Computed values

| Crystal | Symmetry | System | Functional | Remark | Mean size of an atom's magnetic moment [μB] | Largest size of an atom's magnetic moment [μB] |
|---|---|---|---|---|---|---|
| CoAl | Pm-3m, #221 | Al randomly substituted for Co, defect site fraction 6.1/100 overall, 12% on Co sites, spin-polarized with FM initial guess | r²SCAN on PBEsol geometries | this functional tends to overestimate metals' moments | 0.23 | 0.82 |